CdZn3Sb8O16 (P2) | r²SCAN+rVV10 | heat of formation: -1.46 eV atom⁻¹
Ni3SeS2 (Imm2) | r²SCAN | heat of formation: -0.36 eV atom⁻¹
ErTaO4 (P2/c) | r²SCAN | heat of formation: -3.60 eV atom⁻¹
MgIrAs (C2/m) | r²SCAN+rVV10 | heat of formation: -0.37 eV atom⁻¹